r²SCAN predicts that the (111) surface plane of cubic dicalcium silicide (8.3 Å thick film) has an E_vac − E_CBM of 1.83 eV.
r²SCAN+D3(BJ) predicts that an atomically thin sheet of rhombohedral GaS (gallium(II) sulfide) in R3̄m (3-layer) has an E_vac − E_CBM of 3.70 eV.
LDA predicts that an atomically thin sheet of Sb₂Se₃ (antimony selenide) has an E_vac − E_CBM of 4.98 eV.
LDA predicts that an atomically thin sheet of monoclinic HfSSe in C2/m (1L nanosheet) has an E_vac − E_CBM of 5.46 eV.
PW91 gives an atomically thin sheet of hexagonal InTe (indium monotelluride) in P6₃/mmc (3-layer) an E_vac − E_CBM of 4.26 eV.
GGA-PBE predicts that the (100) surface of Zn5Se4Te in I-4m2 (6.2 Å film) has an E_vac − E_CBM of 3.79 eV.
LDA predicts that the (010) surface plane of orthorhombic Sc₂InY₂N₅ in Immm (9.3 Å thick film) has an E_vac − E_CBM of 3.35 eV.
PBEsol+D3(BJ) gives an atomically thin sheet of trigonal ordered GaSe₀.₅S₀.₅ in P3̄m1 (2-layer) an E_vac − E_CBM of 4.05 eV.
rev-vdW-DF2 predicts that an atomically thin sheet of tetragonal CdTeMoO₆ in P4̄2₁m (1L nanosheet) has an E_vac − E_CBM of 5.03 eV.
rVV10 predicts that an atomically thin sheet of monoclinic ZrSnS₄ in P2/m (3-layer) has an E_vac − E_CBM of 6.59 eV.
r²SCAN predicts that a neutral As-on-B antisite in a sheet of BAs (32-atom cell) (remark: doubtful) has an E_vac − E_CBM of 4.06 eV.
rev-vdW-DF2 predicts that the (0001) surface plane of corundum-type indium oxide (4.9 Å thick film) has an E_vac − E_CBM of 4.78 eV. In the lab, In2O3 (Ia-3) shows an electron affinity of 4.5 eV.
rVV10 predicts that an atomically thin sheet of monoclinic ordered GeS₀.₅Se₀.₅ in P2₁/m (1L nanosheet) has an E_vac − E_CBM of 3.40 eV.
GGA-PBEsol gives the (100) surface plane of tetragonal GaAl₂As₃ in I4̄m2 (8.0 Å thick film) an E_vac − E_CBM of 4.25 eV.
r²SCAN predicts that the (100) surface plane of orthorhombic ZrS₂ (zirconium disulfide) in Pca2₁ (9.6 Å thick film) has an E_vac − E_CBM of 2.96 eV.
r²SCAN+D3(BJ) predicts that the (110) surface plane of tetragonal ZnO (zinc oxide) in P4₂/mnm (9.8 Å thick film) has an E_vac − E_CBM of 4.47 eV. When ZnO (P63mc) is measured, the electron affinity is 4.5 eV.
LDA gives the (110) surface plane of tetragonal ordered K₀.₅Na₀.₅H in P4/mmm (15.4 Å thick film) an E_vac − E_CBM of 1.44 eV.
LDA gives the (100) surface plane of monoclinic YAl₄N₅ in C2/m (17.4 Å thick film) an E_vac − E_CBM of 5.30 eV.
HSE gives the (11-20) surface of KO3Br in R3m (15.1 Å film) an E_vac − E_CBM of 1.72 eV.
WC predicts that the (11-20) surface of AlBN2 in P3m1 (7.1 Å film) has an E_vac − E_CBM of 2.49 eV.
WC gives the (11-20) surface of CuPt-ordered InAlP2 in R3m (8.1 Å film) an E_vac − E_CBM of 4.25 eV.
PBEsol+D3(BJ) gives the (100) surface plane of tetragonal Na₆PbO₅ in I4mm (11.7 Å thick film) an E_vac − E_CBM of 3.48 eV.
GGA-PBEsol gives the (100) surface plane of orthorhombic ordered InP₀.₆Sb₀.₄ in Imm2 (4.3 Å thick film) an E_vac − E_CBM of 3.71 eV.
LDA gives the (001) surface of MgZnO2 in I41/amd (4.3 Å film) an E_vac − E_CBM of 3.43 eV.
HSE06@PBE gives the (010) surface of LiCa4GaAs4 in Cm (8.5 Å film) an E_vac − E_CBM of 3.14 eV.
HSE06@PBE gives the (010) surface plane of orthorhombic InGa₂P₃ in Imm2 (17.7 Å thick film) an E_vac − E_CBM of 4.19 eV.
r²SCAN+D3(BJ) predicts that an atomically thin sheet of rhombohedral La₂GeBr₂ in R3̄m (1L nanosheet) has an E_vac − E_CBM of 4.22 eV.
GGA-PBE predicts that the (0001) surface plane of rhombohedral ordered Sn₀.₅Ge₀.₅ in R3̄m (14.1 Å slab, dangling bonds saturated with H) has an E_vac − E_CBM of 4.25 eV.
GGA-PBEsol predicts that the (100) surface plane of orthorhombic HfSnO₄ in Cmmm (6.8 Å thick film) has an E_vac − E_CBM of 5.93 eV.
rev-vdW-DF2 gives the (110) surface of diamond cubic Si in Fd-3m (7.7 Å film, hydrogen-capped) an E_vac − E_CBM of 3.71 eV.
rev-vdW-DF2 gives the (100) surface plane of orthorhombic HfO₂ (hafnium oxide) in Pca2₁ (5.3 Å thick film) an E_vac − E_CBM of 3.49 eV. Experiment gives HfO2 (phase not stated) an electron affinity of 2.7 eV.
LDA predicts that an atomically thin sheet of rhombohedral InSbTe₃ in R3m (1L nanosheet) (remark: doubtful) has an E_vac − E_CBM of 4.58 eV.